First-principles data

rhombohedral Al5 Ga3 P8 (space group R3m, No. 160), Pb incorporated on the Ga sublattice (Pb_Ga) (site 1 of 3), 1/9 substitution
functional: GGA-PBEsol
remark: doubtful
cell spin magnetic moment: 0.249 μB
maximum spin magnetic moment on a single atom: 0.029 μB

rhombohedral Ag1 Cl6 Cr1 Rb2 (space group R-3, No. 148), Br incorporated on the Cl sublattice (Br_Cl), 1/18 substitution
functional: GGA-PBEsol
cell spin magnetic moment: 9 μB
maximum spin magnetic moment on a single atom: 2.772 μB

AgAlTe2 (space group I-42d), Pt substituting for Ag, 1 in 8
functional: rMS-RPBEl
cell spin magnetic moment: 1 μB
maximum spin magnetic moment on a single atom: 0.371 μB

trigonal Mg1 Se2 Te4 Zn5 (space group P3m1, No. 156), neutral Mg antisite on the Se site (Mg_Se) (site 2 of 2), 36-atom host supercell
functional: GGA-PBEsol
remark: doubtful
cell spin magnetic moment: 0.445 μB
maximum spin magnetic moment on a single atom: 0.036 μB